Ag3Cl8In (C2/m) / r2SCAN+rVV10 / mass per unit volume: 4.15 g/cm3 / energy above the convex hull of competing phases: 27 meV atom⁻¹ / cohesive energy of the solid: 2.76 eV atom⁻¹ / DOS at EF: 0.48 per eV per atom
SmCuAl3 (I4mm), (112) surface / DFT (r2SCAN) / specific surface energy: 1.38 J m-2
Ga3N20O56Re (P1) / r2SCAN+rVV10 / bulk modulus B: 15 GPa
As3Nb4 (Cmcm) / DFT (PBEsol) / modulus of rigidity: 86 GPa / modulus of elasticity in tension: 223 GPa